Computed values

According to rev-vdW-DF2, the reaction Ru(dmpd)2* → Ru(dmpd)* + dmpd* on Ru(0001) precovered with 3.8 NH per nm² (1.59 nm² cell, dmpd: 2,4-dimethylpentadienyl) (remark: this method missed its lab check on clean surfaces' barriers; the path may rise further; any barrier to entering the layer is left out; only an estimate, as no saddle converged) has a transition-state energy relative to the gas-phase reactant of -0.33 eV.